{"formula": "PdZn₈", "sg": "I4/mmm, tetragonal", "xc": "DFT (r2SCAN)", "imaginary part of the interband dielectric function at 0.5 eV": 46, "imaginary part of the interband dielectric function at 0.75 eV": 57, "imaginary part of the interband dielectric function at 1 eV": 57, "imaginary part of the interband dielectric function at 1.25 eV": 42, "imaginary part of the interband dielectric function at 1.5 eV": 34, "imaginary part of the interband dielectric function at 2 eV": 21}
{"formula": "LaRhZn₂", "sg": "Cmcm, orthorhombic", "xc": "DFT (r2SCAN)", "imaginary part of the interband dielectric function at 0.5 eV": 49, "imaginary part of the interband dielectric function at 0.75 eV": 38, "imaginary part of the interband dielectric function at 1 eV": 24, "imaginary part of the interband dielectric function at 1.25 eV": 22, "imaginary part of the interband dielectric function at 1.5 eV": 22, "imaginary part of the interband dielectric function at 2 eV": 18}
{"formula": "Hf₃CuAu₂Al₃", "sg": "P6̄2m, hexagonal", "xc": "DFT (r2SCAN)", "imaginary part of the interband dielectric function at 0.5 eV": 58, "imaginary part of the interband dielectric function at 0.75 eV": 42, "imaginary part of the interband dielectric function at 1 eV": 39, "imaginary part of the interband dielectric function at 1.25 eV": 34, "imaginary part of the interband dielectric function at 1.5 eV": 32, "imaginary part of the interband dielectric function at 2 eV": 23}
{"formula": "BaSrAg₄", "sg": "Immm, orthorhombic", "xc": "DFT (r2SCAN)", "imaginary part of the interband dielectric function at 0.5 eV": 47, "imaginary part of the interband dielectric function at 0.75 eV": 22, "imaginary part of the interband dielectric function at 1 eV": 15, "imaginary part of the interband dielectric function at 1.25 eV": 16, "imaginary part of the interband dielectric function at 1.5 eV": 20, "imaginary part of the interband dielectric function at 2 eV": 12}
{"formula": "Zr5PdSb3", "sg": "P63/mcm", "xc": "DFT (r2SCAN)", "imaginary part of the interband dielectric function at 3 eV": 12, "imaginary part of the interband dielectric function at 5 eV": 14}
{"formula": "Ba₂RhC₂", "sg": "P3̄m1, trigonal", "xc": "DFT (r2SCAN)", "imaginary part of the interband dielectric function at 3 eV": 9.4, "imaginary part of the interband dielectric function at 5 eV": 4.0}
{"formula": "YZrRu₂", "sg": "P4/mmm, tetragonal", "xc": "DFT (r2SCAN)", "imaginary part of the interband dielectric function at 0.5 eV": 18, "imaginary part of the interband dielectric function at 0.75 eV": 15, "imaginary part of the interband dielectric function at 1 eV": 7.0, "imaginary part of the interband dielectric function at 1.25 eV": 15, "imaginary part of the interband dielectric function at 1.5 eV": 25, "imaginary part of the interband dielectric function at 2 eV": 18}
{"formula": "Sc₂InTe₄", "sg": "Cmcm, orthorhombic", "xc": "r2SCAN+rVV10", "imaginary part of the interband dielectric function at 0.5 eV": 1.4, "imaginary part of the interband dielectric function at 0.75 eV": 3.4, "imaginary part of the interband dielectric function at 1 eV": 6.8, "imaginary part of the interband dielectric function at 1.25 eV": 8.0, "imaginary part of the interband dielectric function at 1.5 eV": 12, "imaginary part of the interband dielectric function at 2 eV": 12}
{"formula": "Ta₃Sb₂S₆", "sg": "P6₃/mcm, hexagonal", "xc": "DFT (r2SCAN)", "imaginary part of the interband dielectric function at 0.5 eV": 4.8, "imaginary part of the interband dielectric function at 0.75 eV": 6.2, "imaginary part of the interband dielectric function at 1 eV": 6.8, "imaginary part of the interband dielectric function at 1.25 eV": 10, "imaginary part of the interband dielectric function at 1.5 eV": 9.9, "imaginary part of the interband dielectric function at 2 eV": 12}
{"formula": "Zn₂Ga₃Al", "sg": "P2₁/m, monoclinic", "xc": "DFT (r2SCAN)", "imaginary part of the interband dielectric function at 3 eV": 16, "imaginary part of the interband dielectric function at 5 eV": 3.0}
{"formula": "YPdPtIn", "sg": "P6̄m2, hexagonal", "xc": "DFT (r2SCAN)", "imaginary part of the interband dielectric function at 3 eV": 9.5, "imaginary part of the interband dielectric function at 5 eV": 8.4}
{"formula": "Zr₄SbAsP₂", "sg": "P6̄m2, hexagonal", "xc": "DFT (r2SCAN)", "imaginary part of the interband dielectric function at 0.5 eV": 56, "imaginary part of the interband dielectric function at 0.75 eV": 42, "imaginary part of the interband dielectric function at 1 eV": 34, "imaginary part of the interband dielectric function at 1.25 eV": 29, "imaginary part of the interband dielectric function at 1.5 eV": 22, "imaginary part of the interband dielectric function at 2 eV": 18}
{"formula": "ZrCoPdIn", "sg": "F4̄3m, cubic", "xc": "DFT (r2SCAN)", "imaginary part of the interband dielectric function at 3 eV": 12, "imaginary part of the interband dielectric function at 5 eV": 11}
{"formula": "Sr₂MgCu₄Si₃", "sg": "P4̄m2, tetragonal", "xc": "DFT (r2SCAN)", "imaginary part of the interband dielectric function at 3 eV": 9.6, "imaginary part of the interband dielectric function at 5 eV": 6.4}
{"formula": "BaAu₉In₂", "sg": "R3̄m, rhombohedral", "xc": "DFT (r2SCAN)", "imaginary part of the interband dielectric function at 0.5 eV": 117, "imaginary part of the interband dielectric function at 0.75 eV": 60, "imaginary part of the interband dielectric function at 1 eV": 39, "imaginary part of the interband dielectric function at 1.25 eV": 31, "imaginary part of the interband dielectric function at 1.5 eV": 19, "imaginary part of the interband dielectric function at 2 eV": 15}
{"formula": "Ca₂Sn₃", "sg": "P4/mbm, tetragonal", "xc": "DFT (r2SCAN)", "imaginary part of the interband dielectric function at 0.5 eV": 40, "imaginary part of the interband dielectric function at 0.75 eV": 26, "imaginary part of the interband dielectric function at 1 eV": 26, "imaginary part of the interband dielectric function at 1.25 eV": 28, "imaginary part of the interband dielectric function at 1.5 eV": 31, "imaginary part of the interband dielectric function at 2 eV": 17}